Computed values

- monoclinic Ge2SeS (P21/m): HSE06+D3 magnetic moment per atom 0.0 μ_B/atom
- orthorhombic RaAg2SnTe4 (Ama2): r2SCAN+rVV10 volume per atom 35 Å³/atom
- hexagonal BaCu3Au2 (P6/mmm): r2SCAN density 10.46 g/cm^3, energy relative to competing phases 172 meV per atom, atomisation energy per atom 3.66 eV/atom, density of states at the Fermi energy 0.43 per eV per atom
- Ca3Ti4F22 (P2): r2SCAN+U calculated electronic band gap 5.3 eV
- rhombohedral LiScSe2 (R-3m): DD-r2SCANH with spin-orbit coupling difference between the lowest direct and fundamental band gaps (E_dir − E_g) in DD-r2SCANH 0.90 eV
- rhombohedral CuFe2Cr3S8 (R-3m): r2SCAN largest atomic magnetic moment 3.42 μ_B, saturation magnetization 0.00 T, lowest energy among non-FM spin configurations, referenced to FM -107 meV per magnetic atom
- trigonal LiSnN (P3m1), start: r²SCAN: GW (G0W0 from r2SCAN) calculated electronic band gap 1.5 eV
- orthorhombic lanthanum(III) fluoride (LaF3) (Pmmn): r2SCAN E_form -4.4 eV/atom; vs experiment: LaF3 (P-3c1): formation enthalpy -1699 kJ/mol, or -4.402 eV/atom
- LaAsSe (Pnma): PBE density 6.26 g/cm^3, energy relative to competing phases 7 meV per atom, atomisation energy per atom 4.83 eV/atom, density of states at the Fermi energy 0.01 per eV per atom
- orthorhombic Y2InAs (Cmcm), compare: mixture: PBEsol against the same mixture formation energy with respect to competing phases (PBEsol) 27 meV per atom
- tetragonal CuAl2Cl7 (P-421m): r2SCAN+rVV10 calculated electronic band gap 3.1 eV
- chalcopyrite-type CuPN2: the RPA on the volume (on PBE's orbitals) equilibrium volume V_0 within the random phase approximation (RPA) 9.63 Å³/atom